Computed values

the gas-phase dissociative ionization e⁻ + Rh(EtCp)(cod) → Rh(EtCp) + cod⁺ + 2 e⁻ (cod: 1,5-cyclooctadiene) was studied in B2GP-PLYP-D3(BJ)//ωB97X-D3(BJ) (remark: not checked against measurements), where its thermochemical threshold energy at 0 K equals 12.81 eV. the gas-phase dissociative ionization e⁻ + HfH3Cl → HfH3 + Cl⁺ + 2 e⁻ was studied in r2SCAN-D4//ωB97X-D3(BJ) (remark: not checked against measurements), where its thermochemical threshold energy at 0 K equals 18.63 eV. Within B2GP-PLYP-D3(BJ)//ωB97X-D3(BJ), the gas-phase EI fragmentation RuClBr + e⁻ → [RuBr]⁺ + Cl + 2e⁻ (remark: not checked against measurements) is found to have a thermochemical threshold energy at 0 K of 11.91 eV. Within ωB97M-V//ωB97X-D3(BJ), the reaction ZrF4(PH3)(g) + e⁻ → ZrF4(g) + PH3⁺(g) + 2e⁻ (remark: not checked against measurements) is found to have a thermochemical threshold energy at 0 K of 10.20 eV.